First-principles data

Task: estimate the DFT (PBE) result for LiScSe2 (space group P-6m2).
Answer: hole conductivity effective mass (directional harmonic mean) 0.594 m₀

Task: estimate the RPBE result for Hf2GeSiO8 (space group I-4) (remark: doubtful).
Answer: hole conductivity effective mass (directional harmonic mean) 1.503 m₀

Task: estimate the DFT (PBE) result for ordered Y2Al0.5Ga0.5N3 (space group P-3m1) (1/1 SL).
Answer: hole conductivity effective mass (directional harmonic mean) 0.501 m₀

Task: estimate the AM05 result for 4H-ZnS.
Answer: hole conductivity effective mass (directional harmonic mean) 0.406 m₀
Experiment gives ZnS (phase not stated) a hole mass of 0.58 m_e (300 K, zincblende and wurtzite not distinguished).

Task: estimate the DFT-LDA result for ZrSnSe2S2 (space group P3m1) (2/2 SL).
Answer: hole conductivity effective mass (directional harmonic mean) 0.297 m₀

Q: What does DFT (r2SCAN) give for BaSrTi2O6 (space group P4/mmm) (2 + 2 superlattice) (remark: doubtful)?
A: The hole conductivity effective mass (directional harmonic mean) is 1.266 m₀.

Task: estimate the DFT (PBE) result for ordered ScTa0.5Nb0.5O4 (space group Cmmm) (1/1 SL).
Answer: hole conductivity effective mass (directional harmonic mean) 2.218 m₀

Task: estimate the DFT (r2SCAN) result for ordered CsSnI0.5Br2Cl0.5 (space group P4/mmm) (1/1 SL).
Answer: hole conductivity effective mass (directional harmonic mean) 0.071 m₀